Within ωB97X-D3(BJ), gaseous ReO2(NH2)⁺ (doublet, cation of: amidodioxorhenium) is found to have a center–ligand internuclear distance R(Re–O) of 1.663 Å, a rhenium–nitrogen distance of 1.866 Å, a nitrogen–rhenium–oxygen angle of 117 ° and an O–Re–O valence angle of 116 °.

The H–Fe complex (Hᵢ–Feᵢ) in Si (charge +2, spin 3/2, about Cs symmetry, nucleus: H with 2 Si at 1.59 to 1.60 Å, part of the defect, 3.39 Å from the atom with the most spin) was studied in PBEsol on HSE06 geometries, where its isotropic hyperfine constant a of the ¹H nucleus equals 0.99 MHz, its electron–nuclear dipolar coupling A_dip of ¹H (A∥ = A_iso + 2A_dip) equals 1.18 MHz and its Voronoi spin population of the atom equals -0.004 electrons.

Within r2SCAN + dilute-defect thermodynamics, Os vacancy in Os2Al3 (space group I4/mmm) (remark: not checked against measurements) is found to have an E_f,eff (low T, stoichiometric composition) of 1.82 eV.

The reaction [C5H9O2]* + Hf(NMe2)4 → NMe2* + [C5H9O2]Hf(NMe2)3* (Hf(NMe2)4 = tetrakis(dimethylamido)hafnium) at a full inhibitor layer of pivalic acid (bound by tBuCOOH → C5H9O2* + ½ H2; 3.8 per nm²) on bare Ru(0001) (1.57 nm² cell) was studied in optB88-vdW//r2SCAN+rVV10 (remark: not checked against measurements; a chelated product may be lower; a product has no bond to the surface, and might desorb), where its final-state energy with products adsorbed, relative to reactants at infinite separation equals -0.80 eV.

Within HISS, Cl-decorated O vacancy near the interface of amorphous SiO₂ on amorphous InGaZnO₄ (interface model 2) (0.5 Å into the amorphous InGaZnO4 from interface 1) (remark: one site in one model; includes a wider rearrangement of the stack; a lower structure may be missing; not checked against measurements) is found to have a binding energy with respect to atomic Cl (positive = exothermic binding) at EF = EV of amorphous InGaZnO₄ of 0.61 eV and an energy released on binding a free Cl atom, with the Fermi level at mid-gap of amorphous InGaZnO₄ of 2.38 eV.

gas-phase negative ion formation via e⁻ + NbI₃ → NbI₂ + I⁻ was studied in CCSD(T)//ωB97X-D3(BJ) (remark: not checked against measurements), where its thermochemical threshold Eth(0 K) equals -0.05 eV.

the third intermediate in the aqueous cleavage of the Si-N bond of Si(NH2)2(OH)-NHSiH3 (a cluster model of silicon nitride) by HF2⁻ with NH4⁺ (3 further explicit waters, etchant at 1 mol/L, its parts already together, associative path; at this point: adduct) was studied in ωB97M-V/SMD//B3LYP-D4, where its Si-N Wiberg bond order (bond to the leaving group) equals 0.61, its charge of the central Si in Knizia's intrinsic atomic orbital scheme equals 1.83 e and its IAO charge q(N) of the leaving atom equals -1.17 e.

The reaction HfCl4 → HfCl3* + Cl* at a full inhibitor layer of pyridine (bound by pyridine → C5H4N* + ½ H2; 4.6 per nm²), less one molecule per cell, on Mo (110), bare (1.54 nm² cell, gas at 10 Pa) was studied in transition-state theory on optB88-vdW//r2SCAN+rVV10 (remark: not checked against measurements; an unconfirmed saddle; the inhibitors move aside, over an unknown barrier; with estimated vibrations), where its Arrhenius Ea of the reaction from the adsorbed state at 250 °C equals 0.58 eV, its base-10 logarithm of the unimolecular rate constant from the adsorbed state in s⁻¹ at 250 °C equals 7.5, its log10 of the back-reaction rate constant in s⁻¹ at 250 °C equals 11.1 and its log10 of the forward rate per site in s⁻¹ at 250 °C, ignoring the reverse reaction equals 4.1.

the gas-phase dissociation HfEt → Hf + C2H5 was studied in r2SCAN-D4//ωB97X-D3(BJ) (remark: not checked against measurements; an atom's spin-orbit lowering may be too small), where its dissociation energy at 0 K equals 2.61 eV.

Within HSE06 ΔSCF on r2SCAN+rVV10 geometries, a Si atom (bonded to 2 F, and to O of the surface) of intact adsorbed SiF2 on (101) face of alpha-cristobalite SiO₂ carrying 4.9 hydroxyls per square nanometre as single silanols (coverage 0.61 per nm²) (remark: not checked against measurements; at best metastable, as a reacted form is lower) is found to have a shift in Si 2p3/2 core ionisation energy relative to silicon attached to 2 F in SiF₂ gas of -1.74 eV.

Within PBEsol ΔSCF on r2SCAN geometries, Ir on Al's site in α-Al2O3 (space group R-3c) (charge 0, atom: Al with 6 O at 1.84 to 2.02 Å, 2.6 Å from the defect) (remark: such values missed their lab check, which had only other elements) is found to have an Al 2p core-electron binding energy shift (ΔCEBE) relative to the pristine lattice of 0.23 eV.

Within DFT (r2SCAN), t-phase Hf₀.₅Zr₀.₅O₂ (space group P42/nmc) with 6.25 cation% Y and 6.25 cation% Ta (stress-free, one quasi-random Hf14Zr14Y2Ta2O64 cell) (remark: the same calculation in r2SCAN+rVV10 missed its lab check) is found to have a ΔE vs. Pca2_1 of 38.6 meV per formula unit.